Computed values

When Zr2V3Ni [P63/mmc] is calculated with r²SCAN, the transport spin polarization (negative if minority spins dominate) is 0.00 %, the smallest principal value of the plasma frequency tensor is 2.11 eV, the largest principal plasma frequency is 3.12 eV, the electron mean free path–resistivity product λρ_0 is 18.9 10⁻¹⁶ Ω m², the best-axis resistivity scaling figure of merit ρ_0 × λ is 12.5 10⁻¹⁶ Ω m² and the resistivity × electron MFP, worst axis is 25.5 10⁻¹⁶ Ω m².

We ran r2SCAN+DMFT at 600 K with a fixed double counting on MnFeGa [Pnma] and found that its DMFT luminous transmittance of a 10 nm thick metallic film is 24 %, its energy gap of the paramagnetic phase in the DMFT optical-response calculation is 0.0 eV, its DMFT optical spectral weight below 0.5 eV relative to band theory is 62 %, its absorption coefficient at a wavelength of 5000 nm from dynamical mean-field theory is 23.2 per μm, its reflectance at a wavelength of 5000 nm from dynamical mean-field theory is 81 % and its flat-surface solar absorptivity calculated by DMFT is 42.4 %.

We ran r²SCAN on Sr3(BO3)As [P63/mmc] and found that its average volume per atom is 19.6 Å³/atom.

We ran r2SCAN+rVV10 on ScIrSi [Pnma] and found that its mass per unit volume is 9.30 g/cm³, its energy above the convex hull of competing phases is -116 meV/atom, its atomisation energy per atom is 6.77 eV atom⁻¹ and its DOS at the Fermi level is 0.26 per eV per atom.

When SrRh6Si4 [P-6m2] is calculated with r²SCAN, the bandwidth of hyperbolic dispersion is 0.00 eV, the C*_ab is 6, the perceptual lightness L* is 79, the a* is -2, the b* component in CIE L*a*b* color space is 5 and the smallest principal plasma frequency ħω_p is 3.26 eV.

We ran r2SCAN+rVV10, with independent particles on Hg4Se3S [Pmn21] and found that its imaginary refractive index k of the film at 248 nm is 1.26 and its film refractive index at 248 nm is 1.76.

We ran r²SCAN on Gd3CuO6 [P-1] and found that its mass per unit volume is 7.85 g/cm³, its energy above the convex hull of competing phases is 13 meV/atom and its atomisation energy per atom is 6.27 eV atom⁻¹.

We ran HSE on MgAl2GeN4 [Pmn21] and found that its calculated E_g^dir is 4.85 eV.

When the (0001) surface plane of Ti2ZnN [P63/mmc] is calculated with r²SCAN, the E_surf is 1.97 J m-2.

We ran HSE06 with spin-orbit coupling where it matters, averaged at 300 K, over all directions on ZnMoO2 [C2/m] (carriers: both) (remark: without spin-orbit coupling) and found that its average hole effective mass (HSE06) is 1.37 mₑ.

We ran r²SCAN on Mn3Co20B6 [Fm-3m] and found that its modulus of rigidity is 109 GPa and its Young modulus is 277 GPa.

When the (010) surface plane of Sr4V4O11 [Pm] is calculated with r²SCAN, the E_surf is 1.08 J m-2.